First-principles data

Crystal & Case & Functional & Remark & Result & lab value \\
\hline
Fm-3m Co2FeAl(100) on P42/nmc Zn3P2(001) & - & r²SCAN+rVV10 with HSE06 band edges & this method failed a lab check: a barrier's change between two metals on one substrate & Schottky barrier Φ_n 0.79 eV; Schottky barrier Φ_p 0.38 eV & - \\
Y5Si3/Si(111) metal-semiconductor junction, with segregated P & - & r²SCAN with HSE06 band edges & this method failed its lab check & Schottky barrier Φ_n 0.33 eV; Schottky barrier Φ_p 0.79 eV & - \\
P6_3/mmc Ti2GaN(0001)/C2/c LuNbO4(110) & - & r²SCAN+rVV10 with HSE06 band edges & this method failed a lab check: a barrier's change between two metals on one substrate & Schottky barrier Φ_n 0.63 eV; Schottky barrier Φ_p 4.57 eV & - \\
Fd-3m LaNi2(100)/Cmcm Gd3NbO7(010) & - & r²SCAN+rVV10 with HSE06 band edges & this method failed a lab check: a barrier's change between two metals on one substrate; 4f levels left out & Schottky barrier Φ_n 0.67 eV; Schottky barrier Φ_p 3.59 eV & - \\
TiSi2/GaN(0001) metal-semiconductor junction & - & r²SCAN with HSE06 band edges & this method failed its lab check & Schottky barrier Φ_n 0.81 eV; Schottky barrier Φ_p 2.34 eV & - \\
I4/mmm NbGa3(101)/P6_3/mmc AgCoO2(0001) & - & r²SCAN+rVV10 with HSE06 band edges & this method failed a lab check: a barrier's change between two metals on one substrate & Schottky barrier Φ_n 1.07 eV; Schottky barrier Φ_p 1.72 eV & - \\
Au(001) on ZrO2(101) (tetragonal zirconia structure) & - & r²SCAN+rVV10 with HSE06 band edges & - & Schottky barrier Φ_n 1.98 eV & Au on ZrO2: Schottky barrier for electrons = 3.5 eV (ALD film on (100) Si, internal photoemission) \\
Al/diamond(001) metal-semiconductor junction & - & r²SCAN with HSE06 band edges & this method failed its lab check & Schottky barrier Φ_n 4.45 eV; Schottky barrier Φ_p 0.85 eV & Al on C (diamond): Schottky barrier for holes = 0.85 eV ((001) face, hydrogen-terminated surface, I-V) \\
Ni(111)/Zr-terminated SrZrO3(010) (orthorhombic perovskite structure) & - & r²SCAN+rVV10 with HSE06 band edges & - & Schottky barrier Φ_n 2.18 eV & - \\
P6_3/mmc Ti2AlN(0001)/R-3 ZnGeO3(0001) & - & r²SCAN+rVV10 with HSE06 band edges & this method failed a lab check: a barrier's change between two metals on one substrate & Schottky barrier Φ_n -0.33 eV; Schottky barrier Φ_p 4.79 eV & - \\
MgEr on AlN(10-10) & - & r²SCAN with HSE06 band edges & this method failed its lab check; 4f levels left out & Schottky barrier Φ_n 2.58 eV; Schottky barrier Φ_p 3.03 eV & - \\
Pm-3m LuMg(100)/R-3c Al2O3(11-23) & - & r²SCAN+rVV10 with HSE06 band edges & this method failed a lab check: a barrier's change between two metals on one substrate & Schottky barrier Φ_n 3.24 eV; Schottky barrier Φ_p 4.96 eV & - \\
Al(001)/Ge(001) interface with Te on the Ge site & at a coverage of 1.55 × 10¹⁴ atoms cm⁻² & HSE06 & a lone dopant may differ; an idealized interface; the same calculation in r2SCAN failed its lab check & n-type Schottky barrier Φ_Bn 0.38 eV; Schottky barrier height for holes 0.37 eV & - \\
Si/a-Ta0.6Ti0.4O2.3 interface & - & r²SCAN with hybrid band edges & a learned potential made the glass; this method failed its lab check & ΔE_c (Ta0.6Ti0.4O2.3 relative to Si) 0.389 eV; ΔE_v (hole barrier) 3.796 eV & - \\
P-3m1 Ta2C(01-11) on Pm-3m Mg3NF3(100) & - & r²SCAN+rVV10 with HSE06 band edges & this method failed a lab check: a barrier's change between two metals on one substrate & Schottky barrier Φ_n 2.30 eV; Schottky barrier Φ_p 3.19 eV & - \\
NbN/β-Ga2O3(100) metal-semiconductor junction & - & r²SCAN with HSE06 band edges & this method failed its lab check & Schottky barrier Φ_n -0.08 eV; Schottky barrier Φ_p 4.27 eV & - \\
1L ZrSe2/PdBi2 interface & - & r²SCAN+rVV10 with HSE06 band edges & this method failed a lab check: a barrier's change between two contacts, against spectra & Schottky barrier Φ_n 0.227 eV; Schottky barrier Φ_p 0.815 eV & - \\
Ba/InGaAs2(001) metal-semiconductor junction & - & r²SCAN with HSE06 band edges & this method failed a lab check: a barrier's change between two contacts on one III–V crystal; this method failed a lab check: a barrier's change between two nitrides or other such compounds on Si or Ge & Schottky barrier Φ_n -0.06 eV; Schottky barrier Φ_p 0.58 eV & - \\
P6_3/mmc Ti2AlN(10-10)/F-43m GaSb(110) & - & r²SCAN+rVV10 with HSE06 band edges & this method failed a lab check: a barrier's change between two metals on one substrate & Schottky barrier Φ_n 0.51 eV; Schottky barrier Φ_p 0.11 eV & - \\
BaSi6/O-terminated diamond(111) metal-semiconductor junction & - & r²SCAN with HSE06 band edges & this method failed its lab check & Schottky barrier Φ_n 3.22 eV; Schottky barrier Φ_p 2.07 eV & - \\
La3Sn7/AlN(10-10) metal-semiconductor junction & - & r²SCAN with HSE06 band edges & this method failed its lab check & Schottky barrier Φ_n 2.61 eV; Schottky barrier Φ_p 3.00 eV & - \\
Al(001)/Si(001) interface with As on the Si site & at a coverage of 1.69 × 10¹⁴ atoms cm⁻² & r²SCAN & a lone dopant may differ; an idealized interface; this method failed its lab check & n-type Schottky barrier Φ_Bn 0.53 eV; Schottky barrier height for holes 0.25 eV & - \\
PdPb2 on InP(001) & - & r²SCAN with HSE06 band edges & this method failed its lab check & Schottky barrier Φ_n 0.47 eV; Schottky barrier Φ_p 0.87 eV & - \\
R-3 Pd20Te7(01-12)/C2/m HgCdO2(11-1) & - & r²SCAN+rVV10 with HSE06 band edges & this method failed a lab check: a barrier's change between two metals on one substrate & Schottky barrier Φ_n 0.16 eV; Schottky barrier Φ_p 1.69 eV & - \\
Ru2Si/F-terminated diamond(110) metal-semiconductor junction & - & r²SCAN with HSE06 band edges & this method failed its lab check & Schottky barrier Φ_n 1.11 eV; Schottky barrier Φ_p 4.18 eV & - \\
InGaSb2/a-Hf0.8Sc0.2O1.9 interface & - & r²SCAN with hybrid band edges & a learned potential made the glass; this method failed its lab check & ΔE_c (Hf0.8Sc0.2O1.9 relative to InGaSb2) 2.948 eV; ΔE_v (hole barrier) 3.164 eV & - \\
Fe(110)/Li3PO4(110) (lithiophosphate structure) & - & r²SCAN+rVV10 with HSE06 band edges & - & Schottky barrier Φ_n 4.07 eV & - \\
Tl(0001)/LaAlO3(10−10) (rhombohedral perovskite structure) & - & r²SCAN+rVV10 with HSE06 band edges & - & Schottky barrier Φ_n 1.44 eV & - \\
P63/mmc Cr2AlC(0001) on C2/m As2Te3(001) & - & r²SCAN+rVV10 with HSE06 band edges & this method failed a lab check: a barrier's change between two metals on one substrate & Schottky barrier Φ_n -0.13 eV; Schottky barrier Φ_p 0.79 eV & - \\
MoIr/3C-SiC(001) metal-semiconductor junction & - & r²SCAN with HSE06 band edges & this method failed its lab check & Schottky barrier Φ_n 0.68 eV; Schottky barrier Φ_p 1.55 eV & - \\
GaN/a-Sc0.9Lu0.1O1.5 interface & - & r²SCAN with hybrid band edges & a learned potential made the glass; this method failed a lab check: barrier for electrons & ΔE_c (Sc0.9Lu0.1O1.5 relative to GaN) 1.817 eV & - \\
Zn(0001)/MgO(001) (rock salt structure) & - & r²SCAN+rVV10 with HSE06 band edges & - & Schottky barrier Φ_n 3.48 eV & - \\